Calculations on AgAlBa4Zn2 (Pmm2) with r2SCAN (remark: doubtful: the cell and its end members may not have kept one structure) yield an energy of mixing from Ba4Zn3Al and Ba4Ag3Al in the Pmm2 structure of 8.899 meV/atom.